DFT results

[DFT-r2SCAN] Cu₂MgSiS₃Te in Cm: average Mg-site bond length (4 nearest neighbors) = 2.556 Å
[DFT (LDA)] AuSe in C2/m (remark: doubtful: it relaxed to a cell whose proportions differ from the given one's by over 8%): density of states within about 0.4 eV of the Fermi energy = 0.232 states/eV per atom